{"compound": "Cu₃ScAl₂SiSe₈", "space_group": "P-4, No. 81", "method": "HSE03", "remark": "doubtful: it includes the strain energy of another functional's geometry", "Cu₃Sc₃SiSe₈–Cu₃Al₃SiSe₈ mixing energy (P-4 endmembers as reference) [meV/atom]": 5.941}